DFT results

compound & case & functional & Seebeck coefficient calculated with AMSET at room temperature and a hole concentration of 10¹⁹ cm⁻³ [μV K⁻¹] & (S²σ)_max for hole doping (AMSET, T = 300 K) [μW/(cm K²)] & p-type PF_max (AMSET, best axis, 300 K) [μW/(cm K²)] & p-type power factor anisotropy at room temperature (AMSET, best-axis peak over worst-axis value at the same doping) & figure of merit zT at room temperature and optimal hole doping, using an assumed value of κ_l \\
\hline
GaP & temperature: 300, bands: hse06, carriers: holes, doping: 19 & AMSET (r2SCAN's bands fitted to HSE06's, with spin-orbit coupling) & 309 & 41.9 & 41.9 & 1.0 & 0.60 \\